Simulation summary

According to r²SCAN, Ca2IrGaN [P4/mmm] has a cell volume per atom of 19.1 Å^3/atom.

According to PBEsol, K2NaInF6 [I4/m] has a cell volume per atom of 15.6 Å^3/atom.